{"compound": "Y3TaO7(010)/SrN2O6(100) stack", "method": "r2SCAN+rVV10", "work of separation [J/m²]": 0.66, "shortest distance across [Å]": 2.27, "interface dipole [eV]": 0.26}
{"compound": "V2C(010)/CuInS2(101) stack", "method": "r2SCAN+rVV10", "shortest distance across [Å]": 1.90, "interface dipole [eV]": -1.31}
{"compound": "cubic ZnS(100)/Ba4Sb2O(001) stack", "method": "r2SCAN+rVV10", "work of separation [J/m²]": 1.44, "shortest distance across [Å]": 2.53, "interface dipole [eV]": 0.80}
{"compound": "Zr3Ir/AlGaN2(000-1) Schottky contact", "method": "r²SCAN", "interface energy [J/m²]": -0.75}
{"compound": "YPd3(111) contact to SiO2(101) (I-42d)", "method": "r2SCAN+rVV10 with HSE06 band edges", "remark": "this method failed a lab check: a barrier's change between two metals on one substrate", "electron barrier [eV]": 2.97, "hole barrier [eV]": 4.86}
{"compound": "Ti(0001) contact to InP(110)", "method": "r2SCAN+rVV10 with HSE06 band edges", "remark": "this method failed a lab check: a barrier's change between two metals on one substrate", "electron barrier [eV]": 0.14, "hole barrier [eV]": 1.24, "observed": "Ti on InP: Schottky barrier for electrons 0.42 eV ((100) face, 300 K, n-type, chemically etched surface, Au/Ti contact, I-V), Schottky barrier for holes 0.74 eV (p-type)"}
{"compound": "TaPd3 on β-Ga2O3(100)", "method": "r²SCAN", "interface energy [J/m²]": 0.04}
{"compound": "WSi2 on 4H-SiC(0001)", "method": "r2SCAN with HSE06 band edges", "remark": "this method failed its lab check", "electron barrier [eV]": 1.90, "hole barrier [eV]": 1.24}